Calculated properties

N substituting for P (site 1 of 2) in Ga6P5As (space group P31m) (1 in 15) was studied in r2SCAN+D3(BJ), where its ΔE_sub equals 1.04 eV.
orthorhombic Ta₃ZrMg₅ (space group Imm2) was studied in DFT (PBEsol), where its V/N equals 20.1 A^3/atom.
Zn substituting for Al (site 4 of 6) in Al3As2Sb (space group P1) (1 in 12) was studied in DFT (r2SCAN), where its ΔE_sub equals 0.92 eV.
Within HSEsol, Mn substituting for Ru in RuRhPt2Al4 (space group P4mm) (1 in 4) is found to have a density of states N(E) averaged over approximately EF ± 0.4 eV of 0.236 states/eV per atom, a spin polarisation near the Fermi level of 0.15 %, a net magnetic moment of the simulation cell (spin only) of 3.245 μ_B and a highest spin magnetic moment among all atomic sites of 3.888 μ_B.